Calculated properties

HSE gives Zn substituting for Ni (10-fold site) in VNi5In (P4/mmm) (1 in 20) a substitutional energy of 0.6 eV.

HSE predicts that O substituting for F (site 2 of 3) in FrY2F7 (Cmmm) (1 in 21) has a cell parameter a of 7.012 Å, a unit-cell edge length b of 11.71 Å, a c-axis length of 4.440 Å, a mean dopant–neighbour distance over the 2 closest atoms of 2.281 Å and a change in cell volume per atom of 0.528 %.

HSE12s predicts that a Hf atom occupying a Nb lattice site in ordered Ta0.5Nb0.5 (Fd-3m) (1 of 16 replaced) has a DOS within ~0.4 eV of EF of 1.205 states/eV per atom.

GGA-PBEsol predicts that a freestanding sheet of Nb2WMo2S10 has a vacuum work function of 5.9 eV.

HSE predicts that PtNi2Sn4(0001) (R-3m) (8.9 Å thin film) has a vacuum work function of 3.8 eV.

HSE gives Mg3Y4Bi(11-20) (R-3m) (5.3 Å thin film) a vacuum work function of 3.5 eV.

HISS predicts that the (110) surface of Rh3Cu7 (C2/m) (3.5 Å film) has a DOS within ~0.2 eV of EF of 0.310 states/eV per atom.

PET-OMAD-S (machine-learned potential) predicts that CaLaY2C8 (Imma) has a bulk modulus of 100 GPa.

GGA-PBEsol predicts that a Cu atom occupying an Ir lattice site in IrRh (R-3m) (1 of 16 replaced) (remark: doubtful) has a substitutional energy of 0.2 eV.

r²SCAN predicts that a neutral Fe vacancy in Ba3Fe2BiO9 (P-3m1) (30-site supercell, all Δμ = 0 relative to the elemental phases) has a formation enthalpy of 6.0 eV.

r²SCAN gives a neutral Zr vacancy (site 1 of 5) in HfZr12Al3 (P4/mmm) (32-atom supercell) a DOS within ~0.4 eV of EF of 1.008 states/eV per atom.

GGA-PBEsol gives a neutral Sb vacancy in pyrochlore calcium pyroantimonate (44-atom supercell) a net spin magnetization integrated over the cell of 5 μB and a highest spin moment of any atom of 0.446 μB.